Simulation summary

| formula | symmetry | case | method | remark | result |
|---|---|---|---|---|---|
| C7H7BrN2S | P-1 | at 2 GPa | HSE06+D3 | - | CBM effective mass 2.24 m0 |
| PtPdSi | Pnma | - | PET-OMAD-S (machine-learned potential) | - | cell volume per atom 14.2 A^3/atom |
| Sc2FeSn4Ge2 | I4/mmm | - | MACE-MPA-0 (machine-learned potential) | - | C$_{44}$ 0.42 GPa; Poisson's ratio (Voigt–Reuss–Hill average) 0.447; longitudinal sound speed in the polycrystalline material 3.406 km/s; speed of sound (shear waves, polycrystal) 1.052 km/s; θ$_D$ from the mean sound velocity 127.9 K |
| Ni$_2$AuAgPb$_4$ | P2/m | - | HSE | - | calculated E$_g$ 0.00 eV |
| Ta$_2$Pd | I4/mcm | - | r²SCAN | - | theoretical density 14.95 g cm⁻³; average nearest-neighbor distance 2.672 Å; cell parameter a 6.397 Å; length of lattice vector c 5.085 Å; ⟨d⟩ from the Pd site to its 10 NNs 2.698 Å |
| lacunar spinel Nb$_4$GaS$_8$ | - | under 4 GPa pressure | GGA-PBEsol | - | density of states within about 0.4 eV of the Fermi energy 0.468 states/eV per atom |
| MnCo$_2$In$_3$ | P4/mmm | - | HSE | - | net magnetic moment μ 1.34 μB/atom |
| Ti3SiO | Pm-3m | - | MS-B86bl | - | density of states within about 0.2 eV of the Fermi energy 1.367 states/eV per atom |
| tetragonal strontium stannate | I4/mcm | - | r²SCAN | doubtful | harmonic average of the effective mass of holes over crystal directions 1.799 m0 |
| Zr$_6$ZnBi$_2$ | P$\bar{6}$2m | - | HSE | - | density of states within about 0.2 eV of the Fermi energy 0.384 states/eV per atom; isotropic shear modulus μ (Hill approximation) 62.99 GPa; polycrystalline Young's modulus (Hill) 158.8 GPa; C$_{11}$ 200.8 GPa; C$_{12}$ 76.63 GPa; C$_{13}$ 74.02 GPa |
| niobium disulphide | P6$_3$/mmc | initial space group P63/mmc | r²SCAN | - | density of states within about 0.4 eV of the Fermi energy 0.575 states/eV per atom |
| Ga2Al3BN6 | R3 | - | PET-OMat-S (machine-learned potential) | - | isotropic shear modulus μ (Hill approximation) 132.3 GPa; polycrystalline Young's modulus (Hill) 324.7 GPa; C$_{11}$ 400.2 GPa; C$_{12}$ 125.3 GPa; C$_{13}$ 89.10 GPa; C$_{33}$ 382.2 GPa |